Computed values

| Compound | Symmetry | System | Theory | Remark | Result |
|---|---|---|---|---|---|
| AgMoO2(PO4) | P2_1/c, no. 14 | (010) surface, outermost layer Ag, subsurface O and AgO | DFT-r2SCAN | - | occupied surface-state energy relative to the VBM 0.17 eV; unoccupied surface-state position below the conduction band edge 0.40 eV; tensile surface stress τ averaged over in-plane directions 0.1 N/m |
| Mg3CoCl8 | R-3m, no. 166 | - | r2SCAN+U+rVV10 | - | total magnetic moment per atom 0.00 μB per atom |
| In2BiAs | I-42d | (110) surface, ending in In over BiAs | r2SCAN+rVV10 | - | tensile surface stress τ averaged over in-plane directions 0.6 N/m |
| platinum disulfide (PtS2) | R-3m, no. 166 | S-site N (N_{S}) | r2SCAN+rVV10 with HSE06 band edges | - | (1+/0) level relative to the valence band maximum 0.10 eV; (1+/0) level's depth below the conduction band minimum 1.97 eV; (0/1-) level relative to the valence band maximum 1.56 eV; (0/1-) level's depth below the conduction band minimum 0.52 eV |
| TiGeO4 | I-4m2 | (100) surface, ending in TiGeO4 over TiGeO4 | DFT-r2SCAN | - | occupied surface-state energy relative to the VBM 0.18 eV; tensile surface stress τ averaged over in-plane directions -0.7 N/m |
| cesium nickel chloride (CsNiCl3) | P6_3/mmc, no. 194 | (11-20) surface, outermost layer Cl, subsurface CsNiCl | r2SCAN+U+rVV10 | - | occupied surface-state energy relative to the VBM 0.56 eV; tensile surface stress τ averaged over in-plane directions -0.1 N/m |
| Zr3Co2CuAl3 | P-62m, no. 189 | (11-20) surface, outermost layer Zr, subsurface Co2Cu and, on the other side, outermost layer 2 Zr, subsurface Al | DFT-r2SCAN | - | averaged surface energy E_surf 2.27 J m-2; mean tensile surface stress τ (in-plane average) 0.6 N/m |
| Rb3BP2 | C2/c, no. 15 | (110) surface, outermost layer RbP, subsurface Rb | r2SCAN+rVV10 | - | outward shift δz of outer P atoms with respect to mid-slab -0.32 Å; outward shift δz of outer Rb atoms with respect to mid-slab 0.10 Å |
| Sr3Al2P4 | C2/c, no. 15 | self-localized hole | DFT-r2SCAN | no self-trapped carrier was found | E_trap 0.00 eV |
| BaMo4O8(PO4)2 | I-42m, no. 121 | Ba-site K (K_{Ba}) | r2SCAN with HSE06 band edges | further charges may be stable | zero-phonon line for electron capture in charge state 0 1.73 eV; relaxation energy for electron capture in charge state 0 0.94 eV; mean phonon energy ħω for electron capture at q = 0 75 meV; lower limit of the Huang-Rhys parameter for electron capture at q = 0 12.5; configuration-coordinate crossing-point barrier for electron capture by the 0 charge state 0.17 eV; PL peak position for radiative electron capture by the 0 charge state 0.79 eV |
| RbNaS | P4/nmm, no. 129 | H at an interstitial site (H_{i}), under the most favorable growth conditions for the defect | r2SCAN+rVV10 with HSE06 band edges | - | midgap formation energy 1.53 eV |
| wurtzite gallium nitride | P6_3mc, no. 186 | pair made of F at an interstitial site and the Ga vacancy (F_{i}–V_{Ga}) | DFT-HSE06 | v_Ga–F_i(-4) may not be converged; v_Ga–F_i can rearrange into a lower defect; F_i can rearrange into a lower defect | association energy (V_{Ga}′′′ + F_{i}′ -> (V_{Ga}–F_{i})′′′′, positive means attraction) -0.38 eV |
| monoclinic hafnium oxide | P2_1/c, no. 14 | vacancy-assisted diffusion of substitutional Al on Hf sites, net charge -5 | DFT-r2SCAN | The guest and the vacancy have formal charges of one sign, so they may repel, and be kept together only by the definition | ΔEm ([0 0 1] direction) 2.05 eV; max. ETS over solute jumps 1.30 eV; upper bound to the energy barrier for 2D migration in the (1 0 0) plane 2.41 eV; upper limit on E_mig for 3D diffusion 3.35 eV |
| Mn2Au5 | C2/m | (100) surface, ending in Au over Au and Mn | DFT-r2SCAN | - | vacuum work function 4.58 eV |
| Rb6PtSn | Amm2, no. 38 | neutral Sn vacancy (V_{Sn}), Sn-rich regime | DFT-r2SCAN | Another defect let the crystal relax to a form that is 6 meV per atom lower, so the crystal may be unstable, though in a metal so small a gain may come from the sampling of k-points | ΔEf 1.85 eV |
| 2H-tungsten disulfide | P6_3/mmc, no. 194 | pair made of the W vacancy and S-site N (V_{W}–N_{S}) | DFT-HSE06 | shallow levels aren't counted | highest stable charge state q_max 0 e |
| Ni5O8 | C2/m, no. 12 | (100) surface, outermost layer Ni, subsurface 4 O | r2SCAN+U | - | tensile surface stress τ averaged over in-plane directions -0.9 N/m |
| PZT 50/50 (Pb2ZrTiO6) | P4mm, no. 99 | Pb-site Bi (Bi_{Pb}), under the most favorable growth conditions for the defect | r2SCAN with HSE06 band edges | further charges may be stable | formation energy at the VBM for charge state +1 -1.73 eV |
| HoCd2 | P6/mmm, no. 191 | (0001) surface, outermost layer Ho, subsurface 2 Cd and, on the other side, outermost layer 2 Cd, subsurface Ho | DFT-r2SCAN | - | averaged surface energy E_surf 1.09 J m-2; mean tensile surface stress τ (in-plane average) 0.4 N/m |
| Ti6C5 | C2/m | - | DFT-r2SCAN | - | formation enthalpy -0.98 eV atom⁻¹ |
| InP0.967N0.033 | P6_3mc, no. 186 | random-alloy phase | r2SCAN+rVV10 | - | energy of mixing 12.4 meV atom⁻¹; mixing enthalpy interaction parameter 0.772 eV per shared site; ρ_calc 4.81 g cm⁻³; volume in excess of the Vegard's law prediction -0.1 % |
| NdNiAl4 | Cmcm, no. 63 | (112) surface, outermost layer Al, subsurface Ni | DFT-r2SCAN | - | vacuum work function 4.12 eV |
| MgZn7O8 | P3m1, no. 156 | H at an interstitial site (H_{i}) | DD-RSH-CAM | - | (1+/0) level relative to the valence band maximum 4.33 eV; (1+/0) level's depth below the conduction band minimum 0.04 eV |
| CaY4Ag5 | P4/mmm, no. 123 | (001) surface, outermost layer Ca, subsurface Ag | DFT-r2SCAN | - | vacuum work function 3.16 eV |